Calculated properties

Q: What does PBEsol ΔSCF on r²SCAN+rVV10 geometries give for a Si atom (in CH3Cl2Si; bonded to C and 2 Cl, and to O of the surface) of reacted SiMeCl3 (split into CH3Cl2Si (on Ir and O) and Cl (on Ir)) on Ir(111), with a quarter layer of O in fcc hollows (2×2) (coverage 0.98 per nm²) (remark: not checked against measurements; other products may be lower)?
A: The core-level Si 2p3/2 binding-energy shift (relative to Si bonded to C and 3 Cl in gaseous SiMeCl3, after adding the adsorbate-free surface's work function) is -1.97 eV.

Task: estimate the PBE0-D3(BJ)//ωB97X-D3(BJ) result for the gas-phase dissociative ionization e⁻ + Co(OAc) → Co⁺ + OAc + 2 e⁻ (remark: not checked against measurements).
Answer: thermochemical threshold energy at 0 K 11.23 eV

Q: What does B2GP-PLYP-D3(BJ)//ωB97X-D3(BJ) give for gaseous CuCl(PH3) (name: chloro(phosphine)copper) (remark: not checked against measurements; the double hybrid and the other functionals disagree; an electronic state is unsure)?
A: The adiabatic ionization energy is 10.22 eV.

Task: estimate the harmonic transition-state theory on optB88-vdW//rev-vdW-DF2 result for the TaN(10-11) surface reaction Ta(CH3)(NH2)Cl2* → Ta(CH3)(NH)Cl2* + H* (ε phase, N-terminated slab) (remark: the same calculation in rev-vdW-DF2 missed its lab check on barriers).
Answer: log10 of the forward rate constant in s⁻¹ (200 °C) 2.9, log10 of the forward rate constant in s⁻¹ (300 °C) 4.7, log10 of the forward rate constant in s⁻¹ (400 °C) 5.9 and log10 of the backward rate constant in s⁻¹ (300 °C, per site at unit coverages) -8.1